DFT results

At the SCAN level, BaSrLaTaO6 (Cm) (remark: doubtful: it includes the strain energy of another functional's geometry) shows a mixing enthalpy with respect to C2/m Ba2LaTaO6 and C2/m Sr2LaTaO6 of 5.364 meV/atom.